cubic Ti2CrNi in No. 225 was studied in r2SCAN, where its ΔH_f equals -0.11 eV/atom.
Ti6NbIn5 in Cmmm was studied in r2SCAN, where its ⟨V_Bader⟩(Ti) equals 13.7 Å^3, its ⟨V_Bader⟩(Nb) equals 22.1 Å^3 and its ⟨V_Bader⟩(In) equals 24.5 Å^3.
Within r2SCAN, cubic KClO4 in F-43m is found to have a mean Bader charge on potassium atoms of 0.93 e, a mean Bader charge on chlorine atoms of 3.29 e and a mean Bader charge on oxygen atoms of -1.05 e.
Within HSE06, monoclinic Cs2YbF5 in No. 12 is found to have a theoretical E_gap of 6.63 eV.